DFT results

a collision-limit estimate on CCSD(T)//PBE0-D3(BJ) run on gas-phase reaction ZrCl2(OH)2 → ZrCl2(OH) + OH (remark: not checked against measurements) finished: maximum possible log10 k∞ at 200 °C, k∞ in s⁻¹ = -40.2, maximum possible log10 k∞ at 300 °C, k∞ in s⁻¹ = -30.2, maximum possible log10 k∞ at 400 °C, k∞ in s⁻¹ = -23.2
a collision-limit estimate on PBE0-D3(BJ) run on the gas-phase reaction BMe2(tBu) → BMe2 + tBu (remark: not checked against measurements) finished: maximum possible log10 k∞ at 200 °C, k∞ in s⁻¹ = -20.2, maximum possible log10 k∞ at 300 °C, k∞ in s⁻¹ = -13.1, maximum possible log10 k∞ at 400 °C, k∞ in s⁻¹ = -8.2
a collision-limit estimate on r2SCAN-D4//PBE0-D3(BJ) run on gas-phase reaction GeMe2(OMe)2 → GeMe(OMe)2 + Me (remark: not checked against measurements) finished: maximum possible log10 k∞ at 200 °C, k∞ in s⁻¹ = -15.1, maximum possible log10 k∞ at 300 °C, k∞ in s⁻¹ = -9.1, maximum possible log10 k∞ at 400 °C, k∞ in s⁻¹ = -5.0
a collision-limit estimate on PBE0-D3(BJ) run on gas-phase reaction Si(NSi2H6)(OMe)3 → Si(OMe)3 + NSi2H6, NSi2H6: disilylamido (remark: not checked against measurements) finished: maximum possible log10 k∞ at 200 °C, k∞ in s⁻¹ = -34.1, maximum possible log10 k∞ at 300 °C, k∞ in s⁻¹ = -24.6, maximum possible log10 k∞ at 400 °C, k∞ in s⁻¹ = -18.0
a collision-limit estimate on PBE0-D3(BJ) run on gas-phase reaction AlF → Al + F (remark: not checked against measurements) finished: maximum possible log10 k∞ at 200 °C, k∞ in s⁻¹ = -56.1, maximum possible log10 k∞ at 300 °C, k∞ in s⁻¹ = -43.5, maximum possible log10 k∞ at 400 °C, k∞ in s⁻¹ = -34.7
a collision-limit estimate on ωB97M-V//PBE0-D3(BJ) run on the gas-phase reaction Mo(NH2)5 → Mo(NH2)4 + NH2 (remark: not checked against measurements) finished: maximum possible log10 k∞ at 200 °C, k∞ in s⁻¹ = -10.1, maximum possible log10 k∞ at 300 °C, k∞ in s⁻¹ = -5.5, maximum possible log10 k∞ at 400 °C, k∞ in s⁻¹ = -2.2
a collision-limit estimate on ωB97M(2)//PBE0-D3(BJ) run on the gas-phase reaction AsMe2Ph → AsMe2 + Ph (remark: not checked against measurements) finished: maximum possible log10 k∞ at 200 °C, k∞ in s⁻¹ = -16.6, maximum possible log10 k∞ at 300 °C, k∞ in s⁻¹ = -10.3, maximum possible log10 k∞ at 400 °C, k∞ in s⁻¹ = -5.9
a collision-limit estimate on ωB97M-V//PBE0-D3(BJ) run on gas-phase reaction Ru(PhEt)(cod) → Ru(PhEt) + cod, PhEt: ethylbenzene, cod: 1,5-cyclooctadiene (remark: not checked against measurements; unsure, as CCSD(T) disagrees) finished: maximum possible log10 k∞ at 200 °C, k∞ in s⁻¹ = -16.8, maximum possible log10 k∞ at 300 °C, k∞ in s⁻¹ = -10.1, maximum possible log10 k∞ at 400 °C, k∞ in s⁻¹ = -5.4
a collision-limit estimate on PBE0-D3(BJ) run on gas-phase reaction Ru(CO)4(PMe3) → Ru(CO)4 + PMe3 (remark: not checked against measurements) finished: maximum possible log10 k∞ at 200 °C, k∞ in s⁻¹ = -2.5, maximum possible log10 k∞ at 300 °C, k∞ in s⁻¹ = 1.4, maximum possible log10 k∞ at 400 °C, k∞ in s⁻¹ = 4.1
a collision-limit estimate on PBE0-D3(BJ) run on gas-phase reaction SnHMe3 → SnHMe2 + Me (remark: not checked against measurements) finished: maximum possible log10 k∞ at 200 °C, k∞ in s⁻¹ = -12.7, maximum possible log10 k∞ at 300 °C, k∞ in s⁻¹ = -7.2, maximum possible log10 k∞ at 400 °C, k∞ in s⁻¹ = -3.4
a collision-limit estimate on CCSD(T)//PBE0-D3(BJ) run on gas-phase reaction RhCp(CO)(PH3) → RhCp(PH3) + CO (remark: not checked against measurements; a species has a lower, rearranged form) finished: maximum possible log10 k∞ at 200 °C, k∞ in s⁻¹ = -8.1, maximum possible log10 k∞ at 300 °C, k∞ in s⁻¹ = -3.5, maximum possible log10 k∞ at 400 °C, k∞ in s⁻¹ = -0.2
a collision-limit estimate on ωB97M-V//PBE0-D3(BJ) run on gas-phase reaction TaCl5(AsH3) → TaCl5 + AsH3 (remark: not checked against measurements) finished: maximum possible log10 k∞ at 200 °C, k∞ in s⁻¹ = 12.8
a collision-limit estimate on ωB97M-V//PBE0-D3(BJ) run on gas-phase reaction GaFCl2 → GaFCl + Cl (remark: not checked against measurements) finished: maximum possible log10 k∞ at 200 °C, k∞ in s⁻¹ = -27.0, maximum possible log10 k∞ at 300 °C, k∞ in s⁻¹ = -19.3, maximum possible log10 k∞ at 400 °C, k∞ in s⁻¹ = -13.9
a collision-limit estimate on ωB97M(2)//PBE0-D3(BJ) run on the gas-phase reaction IrCp(CO)(NCMe) → IrCp(CO) + MeCN, NCMe: acetonitrile (remark: not checked against measurements; a ground state's spin is unsure) finished: maximum possible log10 k∞ at 200 °C, k∞ in s⁻¹ = -0.9, maximum possible log10 k∞ at 300 °C, k∞ in s⁻¹ = 2.4, maximum possible log10 k∞ at 400 °C, k∞ in s⁻¹ = 4.7
a collision-limit estimate on ωB97M(2)//PBE0-D3(BJ) run on gas-phase reaction Ru(C2Me2)(CO)4 → Ru(CO)4 + butyne, C2Me2: 2-butyne, butyne: 2-butyne (remark: not checked against measurements) finished: maximum possible log10 k∞ at 200 °C, k∞ in s⁻¹ = 5.9, maximum possible log10 k∞ at 300 °C, k∞ in s⁻¹ = 8.2, maximum possible log10 k∞ at 400 °C, k∞ in s⁻¹ = 9.8
a collision-limit estimate on ωB97M(2)//PBE0-D3(BJ) run on gas-phase reaction RhCp(CO)(N2) → RhCp(N2) + CO (remark: not checked against measurements) finished: maximum possible log10 k∞ at 200 °C, k∞ in s⁻¹ = -6.8, maximum possible log10 k∞ at 300 °C, k∞ in s⁻¹ = -2.3, maximum possible log10 k∞ at 400 °C, k∞ in s⁻¹ = 0.8
a collision-limit estimate on CCSD(T)//PBE0-D3(BJ) run on the gas-phase reaction Co(MeCp)(chd) → Co(chd) + MeCp, chd: 1,3-cyclohexadiene (remark: not checked against measurements; a ground state's spin is unsure; a large T1 diagnostic) finished: maximum possible log10 k∞ at 200 °C, k∞ in s⁻¹ = -33.5, maximum possible log10 k∞ at 300 °C, k∞ in s⁻¹ = -23.9, maximum possible log10 k∞ at 400 °C, k∞ in s⁻¹ = -17.1
a collision-limit estimate on ωB97M-V//PBE0-D3(BJ) run on gas-phase reaction GaMe2(O2CH) → GaMe2 + O2CH (remark: not checked against measurements) finished: maximum possible log10 k∞ at 200 °C, k∞ in s⁻¹ = -35.1, maximum possible log10 k∞ at 300 °C, k∞ in s⁻¹ = -25.5, maximum possible log10 k∞ at 400 °C, k∞ in s⁻¹ = -18.8
a collision-limit estimate on r2SCAN-D4//PBE0-D3(BJ) run on the gas-phase reaction MoO2Cl2 → MoOCl2 + O (remark: not checked against measurements) finished: maximum possible log10 k∞ at 200 °C, k∞ in s⁻¹ = -50.6, maximum possible log10 k∞ at 300 °C, k∞ in s⁻¹ = -38.7, maximum possible log10 k∞ at 400 °C, k∞ in s⁻¹ = -30.2
a collision-limit estimate on ωB97M(2)//PBE0-D3(BJ) run on the gas-phase reaction Ga(NH2)(NMe2)2 → Ga(NMe2)2 + NH2 (remark: not checked against measurements) finished: maximum possible log10 k∞ at 200 °C, k∞ in s⁻¹ = -22.9, maximum possible log10 k∞ at 300 °C, k∞ in s⁻¹ = -15.7, maximum possible log10 k∞ at 400 °C, k∞ in s⁻¹ = -10.7
a collision-limit estimate on ωB97M(2)//PBE0-D3(BJ) run on gas-phase reaction MoO2Et2 → MoO2Et + Et (remark: not checked against measurements) finished: maximum possible log10 k∞ at 200 °C, k∞ in s⁻¹ = -10.0, maximum possible log10 k∞ at 300 °C, k∞ in s⁻¹ = -4.9, maximum possible log10 k∞ at 400 °C, k∞ in s⁻¹ = -1.3
a collision-limit estimate on CCSD(T)//PBE0-D3(BJ) run on gas-phase reaction InF3(PH3) → InF3 + PH3 (remark: not checked against measurements) finished: maximum possible log10 k∞ at 200 °C, k∞ in s⁻¹ = 7.6, maximum possible log10 k∞ at 300 °C, k∞ in s⁻¹ = 9.2, maximum possible log10 k∞ at 400 °C, k∞ in s⁻¹ = 10.3
a collision-limit estimate on CCSD(T)//PBE0-D3(BJ) run on the gas-phase reaction RuCp(allyl)(CO) → RuCp(CO) + allyl (remark: not checked against measurements; the program warned about an electronic state) finished: maximum possible log10 k∞ at 200 °C, k∞ in s⁻¹ = -21.2, maximum possible log10 k∞ at 300 °C, k∞ in s⁻¹ = -13.9, maximum possible log10 k∞ at 400 °C, k∞ in s⁻¹ = -8.8
a collision-limit estimate on CCSD(T)//PBE0-D3(BJ) run on the gas-phase reaction Zn(SMe)2 → Zn(SMe) + SMe (remark: not checked against measurements) finished: maximum possible log10 k∞ at 200 °C, k∞ in s⁻¹ = -17.6, maximum possible log10 k∞ at 300 °C, k∞ in s⁻¹ = -11.2, maximum possible log10 k∞ at 400 °C, k∞ in s⁻¹ = -6.8
a collision-limit estimate on PBE0-D3(BJ) run on gas-phase reaction Cr(CO)6 → Cr(CO)5 + CO (remark: not checked against measurements) finished: maximum possible log10 k∞ at 200 °C, k∞ in s⁻¹ = -1.3, maximum possible log10 k∞ at 300 °C, k∞ in s⁻¹ = 2.2, maximum possible log10 k∞ at 400 °C, k∞ in s⁻¹ = 4.7
a collision-limit estimate on r2SCAN-D4//PBE0-D3(BJ) run on gas-phase reaction Mo(NtBu)2Cl2 → Mo(NtBu)2Cl + Cl (remark: not checked against measurements) finished: maximum possible log10 k∞ at 200 °C, k∞ in s⁻¹ = -28.7, maximum possible log10 k∞ at 300 °C, k∞ in s⁻¹ = -20.6, maximum possible log10 k∞ at 400 °C, k∞ in s⁻¹ = -14.9
a collision-limit estimate on PBE0-D3(BJ) run on gas-phase reaction SbCl → Sb + Cl (remark: not checked against measurements) finished: maximum possible log10 k∞ at 200 °C, k∞ in s⁻¹ = -19.5, maximum possible log10 k∞ at 300 °C, k∞ in s⁻¹ = -13.5, maximum possible log10 k∞ at 400 °C, k∞ in s⁻¹ = -9.4
a collision-limit estimate on r2SCAN-D4//PBE0-D3(BJ) run on gas-phase reaction Ge(NH2)4 → Ge(NH2)3 + NH2 (remark: not checked against measurements) finished: maximum possible log10 k∞ at 200 °C, k∞ in s⁻¹ = -18.0, maximum possible log10 k∞ at 300 °C, k∞ in s⁻¹ = -11.5, maximum possible log10 k∞ at 400 °C, k∞ in s⁻¹ = -7.0
a collision-limit estimate on ωB97M-V//PBE0-D3(BJ) run on gas-phase reaction InF3(SMe2) → InF3 + Me2S (remark: not checked against measurements) finished: maximum possible log10 k∞ at 200 °C, k∞ in s⁻¹ = 3.6, maximum possible log10 k∞ at 300 °C, k∞ in s⁻¹ = 5.9, maximum possible log10 k∞ at 400 °C, k∞ in s⁻¹ = 7.6
a collision-limit estimate on PBE0-D3(BJ) run on gas-phase reaction TaPhF4 → TaF4 + Ph (remark: not checked against measurements) finished: maximum possible log10 k∞ at 200 °C, k∞ in s⁻¹ = -16.4, maximum possible log10 k∞ at 300 °C, k∞ in s⁻¹ = -10.1, maximum possible log10 k∞ at 400 °C, k∞ in s⁻¹ = -5.7
a collision-limit estimate on r2SCAN-D4//PBE0-D3(BJ) run on gas-phase reaction GeH3(SiMe3) → GeH3 + SiMe3 (remark: not checked against measurements) finished: maximum possible log10 k∞ at 200 °C, k∞ in s⁻¹ = -14.2, maximum possible log10 k∞ at 300 °C, k∞ in s⁻¹ = -8.6, maximum possible log10 k∞ at 400 °C, k∞ in s⁻¹ = -4.6
a collision-limit estimate on r2SCAN-D4//PBE0-D3(BJ) run on gas-phase reaction [TaBr5]2 → 2 TaBr5 (remark: not checked against measurements; at the collision or kT/h limit) finished: maximum possible log10 k∞ at 200 °C, k∞ in s⁻¹ = 13.0, maximum possible log10 k∞ at 300 °C, k∞ in s⁻¹ = 13.1